Computed values

Q: What does r2SCAN+rVV10 give for the (10-10) surface of cinnabar-type HgSe in P3121 (9.8 Å film)?
A: The ionization potential (IP) is 6.09 eV.
Experiment gives HgSe (F-43m) an ionisation energy of 5.8 eV (photoelectric threshold).

Q: What does PBE+D3(BJ) give for an isolated sheet of In₃Se₂S in Cm, #8 (2L)?
A: The ionization potential (IP) is 5.76 eV.

Task: estimate the DFT (PBEsol) result for a GePb₃C₃Sn(112̄0) slab in P3m1, #156 (7.9 Å thin film).
Answer: ionization potential (IP) 4.77 eV

Q: What does DFT (LDA) give for an isolated sheet of PbBr₂ in R3̄m, #166 (3L)?
A: The ionization potential (IP) is 7.13 eV.